Computed values

When rhombohedral Zn<sub>2</sub>In<sub>2</sub>S<sub>5</sub> (zinc indium sulfide) (R3m, #160) is calculated with r2SCAN+rVV10 shifted to the HSE06 gap, the calculated onset above band gap is 0.08 eV, the onset of direct absorption at 10 per μm is 2.32 eV, the direct absorption at 589 nm is 5.6 per μm and the efficiency of an ideal solar cell 0.5 μm thick by direct absorption is 22.2 %. We ran r2SCAN+U on triclinic C<sub>8</sub>H<sub>8</sub>N<sub>2</sub>Na<sub>2</sub>O<sub>14</sub>U (P-1, #2) and found that its elastic constant (C11) is 43.4 GPa, its elastic constant (C12) is 29.4 GPa, its elastic constant (C13) is 23.0 GPa, its elastic constant (C22) is 54.1 GPa, its elastic constant (C23) is 18.7 GPa and its elastic constant (C33) is 57.9 GPa. When orthorhombic intermetallic TiW<sub>2</sub> (Fmmm, #69) is calculated with r2SCAN meta-GGA, the resistivity times mean free path along worst axis is 9.15 ×10⁻¹⁶ Ω m². When Na2Cr2TiTe6 (C2/m) is calculated with r2SCAN+rVV10, the mean Bader basin volume (Na) is 10.1 Å³, the mean Bader basin volume (Cr) is 12.2 Å³, the mean Bader basin volume (Ti) is 11.1 Å³ and the mean Bader basin volume (Te) is 41.4 Å³. We ran HSE06 hybrid DFT on orthorhombic Sc<sub>2</sub>HfS<sub>5</sub> (scandium hafnium sulfide) (Cmcm, #63) and found that its calculated band gap is 2.37 eV. We ran r2SCAN+rVV10 on triclinic C<sub>12</sub>H<sub>14</sub>O<sub>2</sub> (P-1, #2) and found that its nearest neighbours (C–H) is 1.08 Å, its nearest neighbours (C–O) is 1.21 Å and its nearest neighbours (C–C) is 1.32 Å. When cubic Cs<sub>2</sub>CaPuI<sub>6</sub> (cesium calcium plutonium iodide) (Fm-3m, #225) is calculated with r2SCAN+U, the volume is 49.4 Å³ per atom. We ran r2SCAN meta-GGA on Sc4MgZnGa2 (R-3m) and found that its permittivity at 633 nm (ε1) is 1.3 and its permittivity at 633 nm (ε2) is 24. We ran r2SCAN meta-GGA on orthorhombic La<sub>2</sub>Ga<sub>2</sub>Ge (lanthanum gallium germanide) (Cmcm, #63) and found that its net magnetic moment is 0.00 μB per atom. When rhombohedral As<sub>2</sub>Se<sub>2</sub>S (R-3m, #166) is calculated with r2SCAN+rVV10, the mean Bader charge (As) is 0.71 e, the mean Bader charge (Se) is -0.37 e and the mean Bader charge (S) is -0.68 e. We ran r2SCAN meta-GGA on Fe3Ni12Si (P4/mmm) and found that its volume is 10.8 Å³ per atom. We ran r2SCAN+U+rVV10 on NiTeO4 (Imma) and found that its mean Bader basin volume (Ni) is 10.3 Å³, its mean Bader basin volume (Te) is 9.0 Å³ and its mean Bader basin volume (O) is 13.6 Å³. When RbNi2S3 (R-3m) is calculated with r2SCAN meta-GGA, the mean Bader charge (Rb) is 0.82 e, the mean Bader charge (Ni) is 0.57 e and the mean Bader charge (S) is -0.65 e. We ran r2SCAN meta-GGA on K2UMoO6(IO3)2 (P2_1/c) and found that its formation energy is -1.76 eV per atom. When orthorhombic rubidium cyanate (Ima2, #46) is calculated with r2SCAN meta-GGA, the electrons per atom (filled shells, N 2p) is 3.9 and the band centre from the valence band top (filled shells, N 2p) is -1.50 eV. When monoclinic Na<sub>5</sub>PaO<sub>5</sub> (sodium protactinium oxide) (C2/m, #12) is calculated with r2SCAN + SOC, the valence spin splitting is 0.00 meV, the valence spin splitting coefficient α is 0.00 eV Å, the conduction spin splitting is 0.00 meV and the conduction spin splitting coefficient α is 0.00 eV Å.